DFT results

DFT-PBEsol predicts that the neutral V_Si defect (site 4 of 6) in SnSi3C [Cm, no. 8] (30-atom supercell, elemental reference states) (remark: doubtful: this method may have relaxed the cell to another structure than the given one) has an E_form of -1.16 eV.
DFT-r2SCAN predicts that the (1 1 0) surface plane of Au4Ag4Sn [I4/mmm, no. 139] (t_film = 12.6 Å) has a surface energy of 1.10 J/m^2.
rigid-ion Morse (force field) predicts that Al2Si2O7 [C2/m, no. 12] (remark: doubtful: it relaxed to a cell whose proportions differ from the given one's by over 8%) has a minimum optical phonon frequency ω_min at the Γ point (imaginary modes negative) of -116.0 cm^-1.
r2SCAN+SOC predicts that a neutral Cs vacancy in Cs2Lu2Bi2S [I4/mmm] (35-atom cell) has a near-Fermi-level density of states (DOS, window half-width ≈ 0.4 eV) of 0.286 states/eV per atom.